DFT results

Within r2SCAN, Ag3Sn (space group P63/mmc) (+0.8% biaxial strain in the (10-10) plane) (remark: doubtful) is found to have a DOS near E_F (about ±0.2 eV) of 0.265 states/eV per atom.

Al2PdIr2FeTi2 (space group P-4m2, tetragonal) was studied in PBEsol, where its DOS near E_F (about ±0.2 eV) equals 0.469 states/eV per atom, its electron spin polarization in an energy window around E_F equals 30.77 % and its largest atomic spin magnetic moment equals 0.715 μB.

RhRuSc4 (space group I422, tetragonal) (at p = 4 GPa) was studied in PBEsol, where its DOS near E_F (about ±0.2 eV) equals 1.013 states/eV per atom, its shear modulus (VRH average) equals 30.52 GPa, its VRH-averaged elastic modulus E equals 84.21 GPa, its second-order elastic constant C11 equals 172.7 GPa, its second-order elastic constant C12 equals 106.6 GPa and its second-order elastic constant C13 equals 71.80 GPa.

Within TM, Ti3Cu2Al (space group P4/mmm) is found to have a DOS near E_F (about ±0.2 eV) of 1.036 states/eV per atom.

TaNb7 (space group Immm) (on the lattice of TaMo7) was studied in r2SCAN, where its DOS near E_F (about ±0.2 eV) equals 1.260 states/eV per atom.

Within WC, Al5Co4Mo (space group P4/mmm, tetragonal) ((001) plane strained biaxially by +2.4%, remaining dimensions unchanged) is found to have a DOS near E_F (about ±0.2 eV) of 0.715 states/eV per atom.

SnIn2As (space group P63/mmc, hexagonal) was studied in PBEsol, where its DOS near E_F (about ±0.2 eV) equals 0.419 states/eV per atom.

Within vdW-DF2, NbCr2InB4 (space group Pmmm) is found to have a DOS near E_F (about ±0.2 eV) of 0.510 states/eV per atom.

SrC6 (space group Pm-3m, cubic) (lattice parameters set to SrB6 values) was studied in WC, where its DOS near E_F (about ±0.2 eV) equals 0.507 states/eV per atom.

CuAg7 (space group Cmmm, orthorhombic) was studied in AM05, where its DOS near E_F (about ±0.2 eV) equals 0.246 states/eV per atom.

Within PBEsol, delta-Ni3Ta (+2% uniaxial deformation along [100], cell otherwise fixed) is found to have a DOS near E_F (about ±0.2 eV) of 0.620 states/eV per atom, an energy difference ΔE with respect to the unstrained lattice of 5.602 meV per atom and a uniaxial tensile stress (negative in compression) of 7.602 GPa.

Within r2SCAN, SnMoV2 (space group Ama2, orthorhombic) is found to have a DOS near E_F (about ±0.2 eV) of 0.536 states/eV per atom.